DFT results

Calculations on one impact of a neutral 25 eV Ar atom on amorphous SiO2 covered with Si-CH3 at 4.1 per 100 Å² (normal incidence, impact parameter 1.54 Å to O (3.2 Å below the top) and 1.40 Å to another O (5.8 Å below the top), slab at 0 K, at the instant of peak force on the projectile) with RPBE on r2SCAN geometries (remark: not checked against measurements; one trajectory, not a mean; a learned potential made the glass) yield a potential energy with respect to the substrate at rest and the projectile at infinite separation of 15.18 eV.
Calculations on one impact of a neutral 25 eV Kr atom on bare Mo(110) (incident along the normal, on a line that passes 0.87 Å from Mo at the top and 0.84 Å from Mo 2.1 Å below the top, slab at 0 K, at the moment of the greatest force on the projectile) with PBEsol on r2SCAN geometries (remark: not checked against measurements; one trajectory, not a mean) yield a potential energy with respect to the substrate at rest and the projectile at infinite separation of 11.38 eV.
With PBEsol on r2SCAN geometries, we obtain for one impact of a neutral 50 eV Ar atom on β-Si3N4(0001) with 6.0 NH2 and 6.0 NH per nm², after adding 2.7 HCl per nm² (incident along the normal, on a line that passes 1.67 Å from Cl 1.9 Å above the top and 1.51 Å from H 0.5 Å above the top, slab at 0 K, at the moment of the greatest force on the projectile) (remark: not checked against measurements; one trajectory, not a mean) a potential energy with respect to the substrate at rest and the projectile at infinite separation of 11.60 eV.
With r2SCAN meta-GGA, we obtain for one impact of a neutral 12 eV H atom on bare Si(100), with buckled dimers (p(2×2)) (incident along the normal, on a line that passes 1.79 Å from Si at the top and 0.84 Å from Si 1.4 Å below the top, slab at 0 K, at the moment of the greatest force on the projectile) (remark: not checked against measurements; one trajectory, not a mean) a potential energy with respect to the substrate at rest and the projectile at infinite separation of 2.40 eV.
Calculations on one impact of a neutral 25 eV Ar atom on pristine MgO(100) (incident along the normal, aimed at a point 0.1 Å from the highest Mg atom, on a line that passes 0.10 Å from Mg at the top and 0.09 Å from O 2.1 Å below the top, slab at 0 K, at the moment of the greatest force on the projectile) with r2SCAN meta-GGA (remark: not checked against measurements; one trajectory, not a mean) yield a potential energy with respect to the substrate at rest and the projectile at infinite separation of 11.26 eV.
With r2SCAN+rVV10 on r2SCAN geometries, we obtain for one impact of a neutral 50 eV Ar atom on bare Si0.5Ge0.5(100), with buckled dimers (p(2×2)) (incident at 75° from the normal, on a line that passes 1.37 Å from Ge 1.4 Å below the top and 1.78 Å from Si 0.9 Å below the top, slab at 0 K, at the moment of the greatest force on the projectile) (remark: not checked against measurements; one trajectory, not a mean) a potential energy with respect to the substrate at rest and the projectile at infinite separation of 5.27 eV.
Calculations on one impact of a neutral 50 eV Ar atom on reconstructed amorphous Al2O3 with F (impact along the surface normal, aimed at 0.1 Å from the centre of the broadest gap between the top-lying atoms, b = 0.39 Å relative to Al 1.4 Å below the top and b = 1.55 Å relative to O 0.9 Å below the top, slab at 0 K, at the peak of the force on the projectile) with RPBE on r2SCAN geometries (remark: not checked against measurements; one trajectory, not a mean; a learned potential made the glass) yield a potential energy with respect to the substrate at rest and the projectile at infinite separation of 26.08 eV.
With r2SCAN+rVV10 on r2SCAN geometries, we obtain for one impact of a neutral 5 eV H atom on bare monoclinic HfO2(-111) (incident along the normal, on a line that passes 0.80 Å from O 1.2 Å below the top and 1.59 Å from Hf 1.2 Å below the top, slab at 0 K, at the moment of the greatest force on the projectile) (remark: not checked against measurements; one trajectory, not a mean) a potential energy with respect to the substrate at rest and the projectile at infinite separation of 4.07 eV.